DFT results

[self-consistent phonons (a learned potential corrected by r2SCAN, on DFT's structure as the potential relaxed it when warm)] half-Heusler HoNiSb: vibrational contribution to the free energy at 600 K by SCPH with an interatomic potential corrected to the r2SCAN level = -176.2 meV atom⁻¹, SCPH atomic volume at 600 K using an r2SCAN-corrected potential = 21.13 Å³/atom, SCPH anharmonicity parameter σ at T = 600 K with an interatomic potential corrected to the r2SCAN level = 0.24, degree of anharmonicity σ at 600 K from SCPH with a machine-learned potential corrected to r2SCAN, neglecting zero-point vibrations = 0.24